{"compound": "(100)-oriented Hf₆FeNi surface", "space_group": "I4/mmm", "system": "4.5 Å thick", "method": "PBEsol", "WF [eV]": 3.83}
{"compound": "(100)-oriented Fe₅Ga surface", "space_group": "C2/m", "system": "13.8 Å thick", "method": "PBEsol", "WF [eV]": 4.23}
{"compound": "(101̄0)-oriented La₃Rh₂PtSn₃ surface", "space_group": "P6̄2m", "system": "6.5 Å thick", "method": "r²SCAN", "WF [eV]": 2.47}
{"compound": "(100)-oriented Fe₂Ir₅Ni₂ surface", "space_group": "C2/m", "system": "10.5 Å thick", "method": "r²SCAN", "remark": "not the ground state", "WF [eV]": 4.91}
{"compound": "(101)-oriented TaRh surface", "space_group": "P4/mmm", "system": "4.6 Å thick", "method": "r²SCAN", "WF [eV]": 4.66}
{"compound": "Sc₄SiPS₂", "system": "(100) slab, around 10 angstroms thick, outermost scandium swapped out for aluminum", "method": "PBEsol", "WF [eV]": 4.69}
{"compound": "ScHfN2", "space_group": "R-3m", "system": "(11-20) surface, 9.5 Å film", "method": "HSE12s", "WF [eV]": 2.85}
{"compound": "IrCuAl2", "space_group": "Cmme", "system": "(110) surface, 4.3 Å film", "method": "r²SCAN", "WF [eV]": 4.76}